Compound, System, Functional, Remark, d_TS(H–O) of the bond formed in the reaction [Å], d_TS(Hf–O) of the bond formed in the reaction [Å], d_TS(O–H) of the bond cleaved in the reaction [Å], d_TS(Hf–O) of the bond cleaved in the reaction [Å], Lower limit of the transition-state imaginary frequency [cm-1], ZPE(TS) − ZPE(separated reactants) [eV]
"methylated amorphous SiO2 (a model of SiOCH), with 2.8 Si-CH3 and 1.4 OH per nm²", "reaction O-H* + HfCp(OMe)3 → O-Hf(C5H5)(OMe)2* + MeOH (HfCp(OMe)3 = (cyclopentadienyl)trimethoxohafnium), 1.45 nm² cell", r²SCAN+rVV10, one patch of a glass that a learned potential made; the slab may have a lower form, 1.23, 2.36, 1.18, 2.11, 610, -0.02